Computed values

Calculations on a Cr substitutional on Hf (Cr_Hf) in HfZrO₄ (hafnium zirconate) (space group Pc, #7) (spin state with total moment 2 μB for defect charge 0 and 3 μB for defect charge -1) with r²SCAN (remark: such values missed their lab check) yield a lattice relaxation energy in charge state 0, starting from the relaxed structure of charge state -1 of 1.00 eV, a Huang–Rhys factor S for relaxation in charge state 0 from the geometry of charge state -1 of 22, an effective vibrational quantum ħΩ at charge 0 along the generalized coordinate Q between charge states 0 and -1 of 38 meV, a lattice relaxation energy in charge state -1, starting from the relaxed structure of charge state 0 of 1.18 eV, a Huang–Rhys factor S for relaxation in charge state -1 from the geometry of charge state 0 of 29 and an effective vibrational quantum ħΩ at charge -1 along the generalized coordinate Q between charge states 0 and -1 of 36 meV. Calculations on the N interstitial (Nᵢ) in monoclinic zirconium(IV) oxide (spin state with total moment 0 μB for defect charge -1 and 1 μB for defect charge -2) with HSE06 (remark: a lower electronic state was found; one charge is never the lowest (negative U); from an extrapolated curve; such values missed their lab check) yield a lattice relaxation energy in charge state -2, starting from the relaxed structure of charge state -1 of 2.90 eV. With HSE06, we obtain for the Si-H pair (Si_Al–Hᵢ) in α-aluminum(III) oxide (space group R3̄c, #167) (spin-polarized, total moment 1 μB at charge state -1 and 0 μB at charge state -2, not the lowest-energy structure but a metastable one at charge state -1) (remark: it has rearranged away from the named sites; such values missed their lab check) a lattice relaxation energy in charge state -1, starting from the relaxed structure of charge state -2 of 2.14 eV, a Huang–Rhys factor S for relaxation in charge state -1 from the geometry of charge state -2 of 35, an effective vibrational quantum ħΩ at charge -1 along the generalized coordinate Q between charge states -1 and -2 of 57 meV, a lattice relaxation energy in charge state -2, starting from the relaxed structure of charge state -1 of 2.08 eV, a Huang–Rhys factor S for relaxation in charge state -2 from the geometry of charge state -1 of 31 and an effective vibrational quantum ħΩ at charge -2 along the generalized coordinate Q between charge states -1 and -2 of 63 meV. With HISS, we obtain for the C-H pair (C_O–Hᵢ) in bixbyite diindium trioxide (space group Ia3̄, #206) (spin state with total moment 1 μB for defect charge +2 and 0 μB for defect charge +1) (remark: it has rearranged away from the named sites; one charge is never the lowest (negative U); such values missed their lab check) a lattice relaxation energy in charge state +2, starting from the relaxed structure of charge state +1 of 1.10 eV, a Huang–Rhys factor S for relaxation in charge state +2 from the geometry of charge state +1 of 32, an effective vibrational quantum ħΩ at charge +2 along the generalized coordinate Q between charge states +2 and +1 of 31 meV, a lattice relaxation energy in charge state +1, starting from the relaxed structure of charge state +2 of 1.19 eV, a Huang–Rhys factor S for relaxation in charge state +1 from the geometry of charge state +2 of 31 and an effective vibrational quantum ħΩ at charge +1 along the generalized coordinate Q between charge states +2 and +1 of 34 meV. With r²SCAN, we obtain for the F-S pair (F_O–S_O) in alpha-quartz silicon(IV) oxide (spin-polarized, total moment 1 μB at charge state 0 and 0 μB at charge state -1, not the lowest-energy structure but a metastable one at charge state 0) (remark: it has rearranged away from the named sites; one charge is never the lowest (negative U); such values missed their lab check) a lattice relaxation energy in charge state 0, starting from the relaxed structure of charge state -1 of 1.75 eV and a lattice relaxation energy in charge state -1, starting from the relaxed structure of charge state 0 of 3.23 eV. Calculations on a Fe substitutional on Si (Fe_Si) in 3C-carborundum (space group F4̄3m, #216) (spin state with total moment 4 μB for defect charge 0 and 5 μB for defect charge -1) with HISS (remark: such values missed their lab check) yield a lattice relaxation energy in charge state 0, starting from the relaxed structure of charge state -1 of 0.31 eV, a Huang–Rhys factor S for relaxation in charge state 0 from the geometry of charge state -1 of 4.1, an effective vibrational quantum ħΩ at charge 0 along the generalized coordinate Q between charge states 0 and -1 of 67 meV, a lattice relaxation energy in charge state -1, starting from the relaxed structure of charge state 0 of 0.33 eV, a Huang–Rhys factor S for relaxation in charge state -1 from the geometry of charge state 0 of 4.1 and an effective vibrational quantum ħΩ at charge -1 along the generalized coordinate Q between charge states 0 and -1 of 71 meV. Calculations on Cd on Ga's site in β-Ga2O3 (space group C2/m) (on the Ga site with 6 O neighbours at a mean 2.00 Å, net spin 1 μB at charge 0 and 0 μB at charge -1) with HSE06 (remark: such values missed their lab check) yield a lattice relaxation energy in charge state 0, starting from the relaxed structure of charge state -1 of 0.67 eV, a Huang–Rhys factor S for relaxation in charge state 0 from the geometry of charge state -1 of 15, an effective vibrational quantum ħΩ at charge 0 along the generalized coordinate Q between charge states 0 and -1 of 34 meV, a lattice relaxation energy in charge state -1, starting from the relaxed structure of charge state 0 of 0.79 eV, a Huang–Rhys factor S for relaxation in charge state -1 from the geometry of charge state 0 of 16 and an effective vibrational quantum ħΩ at charge -1 along the generalized coordinate Q between charge states 0 and -1 of 39 meV. With DD-r²SCAN, we obtain for the Li-Zn pair (Li_Ga–Zn_Ga) in GaN (gallium mononitride) (spin-polarized, total moment 1 μB at charge state 0 and 2 μB at charge state -1, not the lowest-energy structure but a metastable one at charge state -1) (remark: such values missed their lab check) a lattice relaxation energy in charge state 0, starting from the relaxed structure of charge state -1 of 1.02 eV, a Huang–Rhys factor S for relaxation in charge state 0 from the geometry of charge state -1 of 35, an effective vibrational quantum ħΩ at charge 0 along the generalized coordinate Q between charge states 0 and -1 of 26 meV, an effective vibrational quantum ħΩ at charge -1 along the generalized coordinate Q between charge states 0 and -1 of 29 meV and a spectral width of the emission at T = 0 K (h⁺ capture, initial q = -1) of 0.44 eV. With r²SCAN, we obtain for Ti on Si's site in Si2N2O (space group Cmc21) (net spin 1 μB at charge -1 and 2 μB at charge -2) (remark: one charge is never the lowest (negative U); the spin is unsure; one charge would lose its carrier to a band; such values missed their lab check) a lattice relaxation energy in charge state -1, starting from the relaxed structure of charge state -2 of 0.85 eV, a Huang–Rhys factor S for relaxation in charge state -1 from the geometry of charge state -2 of 15, an effective vibrational quantum ħΩ at charge -1 along the generalized coordinate Q between charge states -1 and -2 of 47 meV, an effective vibrational quantum ħΩ at charge -2 along the generalized coordinate Q between charge states -1 and -2 of 42 meV and a spectral width of the emission at T = 0 K (h⁺ capture, initial q = -2) of 0.58 eV. Calculations on a vacancy of Ca in CaF2 (space group Fm-3m) (net spin 1 μB at charge +1 and 0 μB at charge 0) with HSE06 (remark: such values missed their lab check) yield a lattice relaxation energy in charge state 0, starting from the relaxed structure of charge state +1 of 3.61 eV. With DD-r²SCAN, we obtain for a Hg substitutional on Ge (Hg_Ge) in tetragonal germanium(IV) oxide (spin state with total moment 1 μB for defect charge +1 and 2 μB for defect charge 0) (remark: such values missed their lab check) a lattice relaxation energy in charge state +1, starting from the relaxed structure of charge state 0 of 0.88 eV, a Huang–Rhys factor S for relaxation in charge state +1 from the geometry of charge state 0 of 13, an effective vibrational quantum ħΩ at charge +1 along the generalized coordinate Q between charge states +1 and 0 of 60 meV, a lattice relaxation energy in charge state 0, starting from the relaxed structure of charge state +1 of 1.02 eV, a Huang–Rhys factor S for relaxation in charge state 0 from the geometry of charge state +1 of 15 and an effective vibrational quantum ħΩ at charge 0 along the generalized coordinate Q between charge states +1 and 0 of 62 meV. Calculations on a N substitutional on O (N_O) in HfO₂ (hafnium(IV) oxide) (space group Pca2₁, #29) (3-fold Hf-coordinated O site, mean distance 2.10 Å, total magnetic moment 1 μB for q = +2 and 0 μB for q = +1, metastable configuration for q = +1) with DD-r²SCAN (remark: such values missed their lab check) yield a lattice relaxation energy in charge state +2, starting from the relaxed structure of charge state +1 of 1.29 eV, a Huang–Rhys factor S for relaxation in charge state +2 from the geometry of charge state +1 of 32, an effective vibrational quantum ħΩ at charge +2 along the generalized coordinate Q between charge states +2 and +1 of 35 meV, a lattice relaxation energy in charge state +1, starting from the relaxed structure of charge state +2 of 1.27 eV, a Huang–Rhys factor S for relaxation in charge state +1 from the geometry of charge state +2 of 35 and an effective vibrational quantum ħΩ at charge +1 along the generalized coordinate Q between charge states +2 and +1 of 31 meV. With HSE06, we obtain for a C substitutional on O (C_O) in MgO (magnesium monoxide) (spin state with total moment 1 μB for defect charge +5 and 0 μB for defect charge +4) (remark: it has rearranged away from the named sites; one charge is never the lowest (negative U); an unsure charge correction; such values missed their lab check) a lattice relaxation energy in charge state +5, starting from the relaxed structure of charge state +4 of 1.65 eV, a Huang–Rhys factor S for relaxation in charge state +5 from the geometry of charge state +4 of 21, an effective vibrational quantum ħΩ at charge +5 along the generalized coordinate Q between charge states +5 and +4 of 75 meV, a lattice relaxation energy in charge state +4, starting from the relaxed structure of charge state +5 of 1.75 eV, a Huang–Rhys factor S for relaxation in charge state +4 from the geometry of charge state +5 of 22 and an effective vibrational quantum ħΩ at charge +4 along the generalized coordinate Q between charge states +5 and +4 of 79 meV. With r²SCAN, we obtain for a Pt substitutional on Zn (Pt_Zn) in ZnO (zinc monoxide) (spin state with total moment 2 μB for defect charge +2 and 1 μB for defect charge +1) (remark: the spin is unsure; from an extrapolated curve; such values missed their lab check) a lattice relaxation energy in charge state +2, starting from the relaxed structure of charge state +1 of 0.56 eV and a Huang–Rhys factor S for relaxation in charge state +2 from the geometry of charge state +1 of 37. With r²SCAN, we obtain for a Re substitutional on Ti (Re_Ti) in rutile titanium(IV) oxide (space group P4₂/mnm, #136) (spin-polarized, total moment 2 μB at charge state +1 and 3 μB at charge state 0, not the lowest-energy structure but a metastable one at charge state +1) (remark: depends on the cell's size; such values missed their lab check) a lattice relaxation energy in charge state +1, starting from the relaxed structure of charge state 0 of 0.63 eV, a Huang–Rhys factor S for relaxation in charge state +1 from the geometry of charge state 0 of 12, an effective vibrational quantum ħΩ at charge +1 along the generalized coordinate Q between charge states +1 and 0 of 40 meV, a lattice relaxation energy in charge state 0, starting from the relaxed structure of charge state +1 of 0.58 eV, a Huang–Rhys factor S for relaxation in charge state 0 from the geometry of charge state +1 of 11 and an effective vibrational quantum ħΩ at charge 0 along the generalized coordinate Q between charge states +1 and 0 of 37 meV. With HISS, we obtain for the Ge-P pair (Ge_Si–P_Si) in β-trisilicon tetranitride (space group P6₃/m, #176) (spin state with total moment 0 μB for defect charge +1 and 1 μB for defect charge 0) (remark: one charge is never the lowest (negative U); such values missed their lab check) a lattice relaxation energy in charge state +1, starting from the relaxed structure of charge state 0 of 1.71 eV, a Huang–Rhys factor S for relaxation in charge state +1 from the geometry of charge state 0 of 33, an effective vibrational quantum ħΩ at charge +1 along the generalized coordinate Q between charge states +1 and 0 of 47 meV, a lattice relaxation energy in charge state 0, starting from the relaxed structure of charge state +1 of 1.19 eV, a Huang–Rhys factor S for relaxation in charge state 0 from the geometry of charge state +1 of 24 and an effective vibrational quantum ħΩ at charge 0 along the generalized coordinate Q between charge states +1 and 0 of 44 meV. With HISS, we obtain for the Pt-C pair (Pt_Si–Cᵢ) in Si (elemental silicon) (spin-polarized, total moment 0 μB at charge state 0 and 1 μB at charge state -1, not the lowest-energy structure but a metastable one at charge state -1) (remark: the same atoms are lower as another defect; the spin is unsure; such values missed their lab check) a lattice relaxation energy in charge state 0, starting from the relaxed structure of charge state -1 of 0.07 eV, a Huang–Rhys factor S for relaxation in charge state 0 from the geometry of charge state -1 of 3.2, an effective vibrational quantum ħΩ at charge 0 along the generalized coordinate Q between charge states 0 and -1 of 23 meV, a lattice relaxation energy in charge state -1, starting from the relaxed structure of charge state 0 of 0.07 eV, a Huang–Rhys factor S for relaxation in charge state -1 from the geometry of charge state 0 of 3.1 and an effective vibrational quantum ħΩ at charge -1 along the generalized coordinate Q between charge states 0 and -1 of 24 meV. Calculations on a Cl substitutional on As (Cl_As) in GaAs (gallium monoarsenide) (spin state with total moment 1 μB for defect charge +1 and 0 μB for defect charge 0) with r²SCAN (remark: one charge is never the lowest (negative U); from an extrapolated curve; such values missed their lab check) yield a lattice relaxation energy in charge state +1, starting from the relaxed structure of charge state 0 of 1.11 eV and a lattice relaxation energy in charge state 0, starting from the relaxed structure of charge state +1 of 0.58 eV. With HISS, we obtain for the W-O pair (W_In–Oᵢ) in InGaZnO₄ (indium gallium zinc oxide) (space group P2/m, #10) (with an ordered cation distribution, In sublattice site surrounded by 6 O at 2.19 Å on average, net spin moment 0 μB when the charge is +3 and 1 μB when it is +2, in a metastable geometry when it is +3) (remark: a lower electronic state was found; one charge is never the lowest (negative U); such values missed their lab check) a lattice relaxation energy in charge state +3, starting from the relaxed structure of charge state +2 of 3.77 eV, a Huang–Rhys factor S for relaxation in charge state +3 from the geometry of charge state +2 of 73, an effective vibrational quantum ħΩ at charge +3 along the generalized coordinate Q between charge states +3 and +2 of 51 meV, a lattice relaxation energy in charge state +2, starting from the relaxed structure of charge state +3 of 1.18 eV, a Huang–Rhys factor S for relaxation in charge state +2 from the geometry of charge state +3 of 28 and an effective vibrational quantum ħΩ at charge +2 along the generalized coordinate Q between charge states +3 and +2 of 38 meV. Calculations on Cl on N's site in wurtzite AlN (space group P63mc) (net spin 0 μB at charge +2 and 1 μB at charge +1) with DD-r²SCAN (remark: such values missed their lab check) yield a lattice relaxation energy in charge state +2, starting from the relaxed structure of charge state +1 of 1.48 eV, a Huang–Rhys factor S for relaxation in charge state +2 from the geometry of charge state +1 of 25, an effective vibrational quantum ħΩ at charge +2 along the generalized coordinate Q between charge states +2 and +1 of 54 meV, an effective vibrational quantum ħΩ at charge +1 along the generalized coordinate Q between charge states +2 and +1 of 58 meV and a spectral width of the emission at T = 0 K (h⁺ capture, initial q = +1) of 0.70 eV. Calculations on the B-N pair (B_Ge–N_Ge) in Ge (germanium) (spin state with total moment 2 μB for defect charge -2 and 1 μB for defect charge -3) with HISS (remark: one charge is never the lowest (negative U); the spin is unsure; it has rearranged away from the named sites; the pair isn't bound at some charges; such values missed their lab check) yield a lattice relaxation energy in charge state -2, starting from the relaxed structure of charge state -3 of 0.22 eV, a Huang–Rhys factor S for relaxation in charge state -2 from the geometry of charge state -3 of 12, an effective vibrational quantum ħΩ at charge -2 along the generalized coordinate Q between charge states -2 and -3 of 18 meV, a lattice relaxation energy in charge state -3, starting from the relaxed structure of charge state -2 of 0.14 eV, a Huang–Rhys factor S for relaxation in charge state -3 from the geometry of charge state -2 of 9.5 and an effective vibrational quantum ħΩ at charge -3 along the generalized coordinate Q between charge states -2 and -3 of 14 meV.